formula & symmetry & method & average nearest-neighbor distance around Au (CN = 12) [Å] \\
\hline
CoPdAu2Ni3 & Imm2 & DFT (PBEsol) & 2.692 \\
Ag4Au4Al & #8 & r2SCAN meta-GGA & 2.897 \\